Computed values

When a free-standing (100) film of 6 cation layers cut from antipolar orthorhombic (Pbca) ZrO2 (indexed on a 10.1 × 5.3 × 5.1 Å cell, with 1 × (O replaced by 2 F) on each face per 27 Å² cell) is calculated with r2SCAN on r2SCAN+rVV10 geometries (remark: not checked against measurements; the bare film is only metastable), the energy of the exchange reaction between the bare film and HF, evolving H<sub>2</sub>O, per O replaced by 2 F (negative if exothermic) is -2.597 eV.